compound, space group, functional, result
Tm2V2O7, Fd-3m, r²SCAN+U, root-mean-square displacement of Tm along one axis at 0 K 0.035 angstrom; root-mean-square displacement of V along one axis at 0 K 0.041 angstrom; root-mean-square displacement of O along one axis at 0 K 0.056 angstrom
RuIrO4, Cmmm, r2SCAN meta-GGA, root-mean-square displacement of Ru along one axis at 0 K 0.027 angstrom; root-mean-square displacement of Ir along one axis at 0 K 0.023 angstrom; root-mean-square displacement of O along one axis at 0 K 0.048 angstrom
ZnIn2SnSb4, I-42m, r²SCAN+rVV10, root-mean-square displacement of Zn along one axis at 0 K 0.051 angstrom; root-mean-square displacement of In along one axis at 0 K 0.043 angstrom; root-mean-square displacement of Sn along one axis at 0 K 0.041 angstrom; root-mean-square displacement of Sb along one axis at 0 K 0.041 angstrom
Al2WO6 (aluminum tungsten oxide), P42/mnm, r2SCAN meta-GGA, root-mean-square displacement of Al along one axis at 0 K 0.043 angstrom; root-mean-square displacement of W along one axis at 0 K 0.025 angstrom; root-mean-square displacement of O along one axis at 0 K 0.050 angstrom
YO2 (yttrium oxide), P-1, r2SCAN meta-GGA, root-mean-square displacement of Y along one axis at 0 K 0.035 angstrom; root-mean-square displacement of O along one axis at 0 K 0.060 angstrom
Ca2YW2O8(AsO4), I41/a, r2SCAN meta-GGA, root-mean-square displacement of Ca along one axis at 0 K 0.048 angstrom; root-mean-square displacement of Y along one axis at 0 K 0.035 angstrom; root-mean-square displacement of W along one axis at 0 K 0.030 angstrom; root-mean-square displacement of As along one axis at 0 K 0.034 angstrom; root-mean-square displacement of O along one axis at 0 K 0.057 angstrom
Rb2PdF4 (rubidium palladium fluoride), P4/mmm, r2SCAN meta-GGA, root-mean-square displacement of Rb along one axis at 0 K 0.054 angstrom; root-mean-square displacement of Pd along one axis at 0 K 0.043 angstrom; root-mean-square displacement of F along one axis at 0 K 0.071 angstrom
SrFe2As2 (strontium iron arsenide), I4/mmm, r2SCAN meta-GGA, root-mean-square displacement of Sr along one axis at 0 K 0.047 angstrom; root-mean-square displacement of Fe along one axis at 0 K 0.045 angstrom; root-mean-square displacement of As along one axis at 0 K 0.042 angstrom
Cs3PuO4(OH)2·3H2O, C2/c, r2SCAN meta-GGA, root-mean-square displacement of Cs along one axis at 0 K 0.049 angstrom; root-mean-square displacement of Pu along one axis at 0 K 0.033 angstrom; root-mean-square displacement of O along one axis at 0 K 0.075 angstrom; root-mean-square displacement of H along one axis at 0 K 0.139 angstrom
Na2Ge3P3, C2/m, r2SCAN meta-GGA, root-mean-square displacement of Na along one axis at 0 K 0.081 angstrom; root-mean-square displacement of Ge along one axis at 0 K 0.044 angstrom; root-mean-square displacement of P along one axis at 0 K 0.052 angstrom
Cs7Au5O2 (cesium gold oxide), Immm, r2SCAN meta-GGA, root-mean-square displacement of Cs along one axis at 0 K 0.053 angstrom; root-mean-square displacement of Au along one axis at 0 K 0.052 angstrom; root-mean-square displacement of O along one axis at 0 K 0.069 angstrom
KNdS2, R-3m, r²SCAN+rVV10, root-mean-square displacement of K along one axis at 0 K 0.060 angstrom; root-mean-square displacement of Nd along one axis at 0 K 0.036 angstrom; root-mean-square displacement of S along one axis at 0 K 0.053 angstrom